Computed values

compound & symmetry & system & functional & mean atomic volume [Å³ per atom] \\
\hline
Bi2NbO5 & P2/c & - & r2SCAN+rVV10 & 15.2 \\
Cu$_3$Re$_2$O$_{10}$ & R-3m & - & r2SCAN+U & 15.7 \\
Nb$_2$CoC$_2$ & I4/mmm & - & DFT-r2SCAN & 11.5 \\
NiCuSi$_2$ & P4$_2$/nmc & - & DFT-r2SCAN & 12.6 \\
Hf$_3$In$_2$Ga & I4mm & - & DFT-r2SCAN & 20.8 \\
ordered Ga$_{0.5}$Al$_{1.5}$O$_3$ & P321 & - & r2SCAN+U & 8.8 \\
WSeF$_2$ & Pccn & - & r2SCAN+U+rVV10 & 16.9 \\
Co$_3$P$_4$ & P2$_1$/m & treated as non-magnetic & r2SCAN+rVV10 & 12.6 \\
MnAl$_2$ & I4/mmm & - & DFT-r2SCAN & 14.1 \\
Cu$_2$NbO$_4$F & P2$_1$/c & - & DFT-r2SCAN & 11.2 \\
Ti$_3$Ga$_2$ & I4/mmm & - & DFT-r2SCAN & 16.0 \\
CoAgSnGe$_2$ & P1 & - & DFT-r2SCAN & 20.2 \\